Simulation summary

crystal, system, functional, remark, result
bare Cu(111) substrate, "ordered monolayer of the carboxylic acid C13H23F3O2 (R-COOH → RCOO* + ½ H2, R = 12,12,12-trifluorododecyl)", rev-vdW-DF2, "not checked against measurements; a small difference, which magnifies errors", ΔE_rxn per additional molecule for a coverage change from 3.04 to 3.64 nm⁻² (exothermic if negative) -1.5 eV; ΔE_rxn per additional molecule for a coverage change from 3.64 to 4.55 nm⁻² (exothermic if negative) -1.8 eV
bare TiN(100), "inhibitor layer of butylsilane (bound by SiH3(nBu) → SiC4H11* + ½ H2), 1.78 nm² cell", RPBE//r2SCAN+rVV10, r2SCAN+rVV10 missed its lab check on layers' densities and losses; its electronic state is in doubt; the full layer is unfavourable at 200 °C and 100 Pa, mean reaction energy of the molecules added between 5 and 5.6 per nm² 2.08 eV; mean reaction energy of the molecules added between 5.6 and 6.2 per nm² 6.13 eV